{"formula": "cubic Ru11Si5", "sg": "Pm-3m", "xc": "PBEsol", "ΔEf [eV atom⁻¹]": -0.20}
{"formula": "tetragonal NbW2Re4", "sg": "I4mm", "xc": "r2SCAN+rVV10", "remark": "doubtful: it includes the strain energy of another functional's geometry", "ΔEf [eV atom⁻¹]": 0.06}
{"formula": "orthorhombic Ca2CeIr", "sg": "Cmcm", "xc": "PBEsol", "ΔEf [eV atom⁻¹]": -0.25}
{"formula": "cubic Sc2PdCu", "sg": "Fm-3m", "xc": "PBEsol", "ΔEf [eV atom⁻¹]": -0.58}
{"formula": "orthorhombic AlCoAg14", "sg": "Cmmm", "xc": "HSE06", "remark": "doubtful: it includes the strain energy of another functional's geometry", "ΔEf [eV atom⁻¹]": 0.02}
{"formula": "tetragonal BaSrTe2", "sg": "P4/mmm", "xc": "HSE06", "ΔEf [eV atom⁻¹]": -1.98}
{"formula": "Co3Ni2", "sg": "R-3m", "xc": "PBEsol", "ΔEf [eV atom⁻¹]": 0.00}
{"formula": "monoclinic Zr2TiWSi4", "sg": "Pm", "xc": "PBEsol", "ΔEf [eV atom⁻¹]": -0.69}
{"formula": "orthorhombic TiAu4", "sg": "Pnma", "xc": "rMS-RPBEl", "remark": "doubtful: it includes the strain energy of another functional's geometry", "ΔEf [eV atom⁻¹]": -0.37}
{"formula": "orthorhombic ZrSn", "sg": "Cmcm", "xc": "r2SCAN", "ΔEf [eV atom⁻¹]": -0.51}
{"formula": "Sr2Ba2SiGe", "sg": "Imma", "xc": "PBEsol", "ΔEf [eV atom⁻¹]": -0.31}
{"formula": "hexagonal Ge3Pb2C3", "sg": "P-6m2", "xc": "LDA", "remark": "doubtful: it includes the strain energy of another functional's geometry", "ΔEf [eV atom⁻¹]": 2.08}